Simulation summary

Calculations on an O-vacancy complex with 2 N in place of 2 neighboring O, near the interface between amorphous HfO2 and the amorphous In2O3 beneath it (depth in a-In2O3 = 6.5 Å, relative to interface 1) with HISS (remark: one site in one model; one charge is only metastable; the glass itself may hold the carrier; involves a charge at which two N have bonded as N2 or its anion; the defect moves or rebonds away from this site; includes a wider rearrangement of the stack; the same calculation in HSE06 missed its lab check) yield a transition level above valence band of amorphous In2O3 (+5/+4) of 3.01 eV.